RuRhZnSn (F-43m), (110) surface, 4.4 Å film by DFT (PBEsol) -> workfunction 4.76 eV
Al7La3Mg2 (R-3m), Va_La⁰ center (20-fold site), 48-atom supercell by HSE12s+SOC -> near-Fermi-level density of states (DOS, window half-width ≈ 0.4 eV) 0.311 states/eV per atom
AgScTe2 (P-421m), (0 0 1) face, d_slab = 18.2 Å by r2SCAN+D3(BJ) -> E_vac − E_VBM 5.13 eV
Bi2AlGa (I-42d) by DFT (PBEsol) -> elastic constant C44 27.33 GPa, VRH Poisson's ratio 0.285, longitudinal sound velocity v_l (polycrystalline) 3.252 km s⁻¹, transverse wave speed c_T in a polycrystalline solid 1.782 km s⁻¹, elastic Debye temperature θ_D 186.6 K
InCuAgMg (F-43m), (1 1 0) face, d_slab = 4.6 Å by DFT (PBEsol) -> workfunction 4.09 eV
NiTiGe2 (P4/nmm), (1 0 0) face, d_slab = 11.0 Å by HSE06 hybrid DFT -> near-Fermi-level density of states (DOS, window half-width ≈ 0.2 eV) 0.455 states/eV per atom
Pb3La5Se (P63/mcm), C_i⁰ center, 36-atom supercell by r2SCAN+SOC -> near-Fermi-level density of states (DOS, window half-width ≈ 0.4 eV) 0.572 states/eV per atom
Mn3Cs2Se4 (Ibam), Mn_i⁰ center, 36-atom supercell by optB86b-vdW (remark: not the ground state) -> net spin magnetization integrated over the cell 63 μ_B, maximum spin magnetic moment on a single atom 4.267 μ_B
GaCrS3 (Cmc21) by vdW-DF2 -> maximum spin magnetic moment on a single atom 2.898 μ_B
VKS2O8 (R-3), O_i⁰ center, 36-atom supercell by r2SCAN meta-GGA -> net spin magnetization integrated over the cell 4 μ_B, maximum spin magnetic moment on a single atom 1.600 μ_B
LiNaB2C2 (Pmm2) by r2SCAN meta-GGA -> elastic Debye temperature θ_D 1088 K
BiInMg (F-43m), (1 1 0) face, d_slab = 9.9 Å by HSEsol (remark: doubtful: it includes the strain energy of another functional's geometry) -> surface energy γ 0.58 J/m2
Ba3Sr3Ca8 (P-1), neutral Ba-on-Ca antisite (next to 4 Ba, 6 Ca and 2 Sr), 28-atom cell by DFT-LDA -> near-Fermi-level density of states (DOS, window half-width ≈ 0.4 eV) 1.401 states/eV per atom
MgLa3O (Pm-3m), neutral La vacancy, 40-atom cell, from the pure elements by r2SCAN+SOC (remark: doubtful: it includes the strain energy of another functional's geometry) -> defect formation enthalpy ΔH_f 1.70 eV
RhInF6 (C2/m), two-dimensional crystal, layer count 2 by HSE12 (remark: doubtful) -> m_h* (harmonic average over directions) 4.607 mₑ
SnZrSe4 (P2/c), two-dimensional crystal, layer count 2 by HSEsol (remark: doubtful: this k-mesh is coarse for a metal) -> electron affinity 5.52 eV